Calculated properties

Ta2Re2W3 in Cm by r²SCAN → volume per atom 16.1 Å^3/atom